Simulation summary

RPBE predicts that Ti$_3$NbSe$_8$ in Pm-3m, No. 221 (at 4.5 GPa) has a net magnetization of 0.09 μ_B/atom.
optB86b-vdW gives TaSnS$_4$ in P2/m, No. 10 a density of states within about 0.2 eV of the Fermi energy of 0.413 states/eV per atom.
LDA gives alpha-GeTe in R3m (-2.4% biaxial strain in the (0001) plane) a strain energy per atom of 10.40 meV atom⁻¹ and an average in-plane stress (tensile positive) of -2.747 GPa.
TASK gives GaAl$_2$As$_3$ in I-4m2, No. 119 (+2% uniaxial strain along [001]) a calculated band gap of 2.36 eV.
PBE gives Co$_2$PtPdNi$_4$ in Pmmm, No. 47 a net magnetization of 0.89 μ_B/atom.
PBEsol gives Sc4InAl3N8 in C2/m (+1% uniaxial strain along [100]) an electron effective mass m* of 0.45 mₑ.
LDA predicts that Nb$_2$CN in R-3m, No. 166 (+3.6% biaxial strain in the (0001) plane) has an out-of-plane strain normal to (0001) of -3.231 %.
r2SCAN+D3(BJ) predicts that cubic perovskite KSnI3 in Pm-3m has a calculated band gap of 0.37 eV.
r2SCAN gives LiSnO$_3$ in P4mm, No. 99 a density of states within about 0.2 eV of the Fermi energy of 0.662 states/eV per atom.
PBE predicts that TlAlPAs in P3m1, No. 156 has a volume of 26.0 Å^3/atom.
PBEsol predicts that ordered Cd$_{0.5}$Zn$_{0.5}$S in P-4m2, No. 115 (+1.5% biaxial strain in the (001) plane) has a volume of 22.1 Å^3/atom.
PET-MAD-S 1.6 (machine-learned potential) predicts that V$_3$Nb$_2$C$_5$ in I4/mmm, No. 139 has a volume of 10.1 Å^3/atom.